The (11$\bar{2}$0) surface of rhombohedral BeGeAs$_{2}$ [R3m, #160] (5.7 Å thick) was studied in PET-OMAD-S (machine-learned potential), where its surface energy equals 0.83 J/m2. The (110) surface of CrTi3ZrN5 [I4mm] (6.4 Å film) was studied in PBEsol, where its surface energy equals 1.33 J/m2. The (110) surface of sphalerite-type cadmium selenide (17.2 Å thick) was studied in PET-OMat-S (machine-learned potential), where its surface energy equals 0.26 J/m2. The (111) surface of fcc palladium (8.9 Å thick) was studied in PBE (remark: doubtful: it includes the strain energy of another functional's geometry), where its surface energy equals 1.41 J/m2. As measured, Pd (fcc, Fm-3m) has a mean surface energy of 2.1 J/m². The (100) surface of B11 ZrAg [P4/nmm, #129] (3.4 Å thick) was studied in PBEsol, where its surface energy equals 1.77 J/m2. The (100) surface of tetragonal ordered Cd$_{0.2}$Zn$_{0.8}$Se [I$\bar{4}$m2, #119] (4.1 Å thick) was studied in MACE-MPA-0 (machine-learned potential), where its surface energy equals 0.23 J/m2. Within PBE, the (11$\bar{2}$0) surface of rhombohedral RuIrSi$_{4}$ [R$\bar{3}$m, #166] (4.0 Å thick) is found to have a surface energy of 1.19 J/m2. Within PBEsol, the (001) surface of tetragonal scheelite bismuth vanadate (8.7 Å thick) is found to have a surface energy of 0.46 J/m2.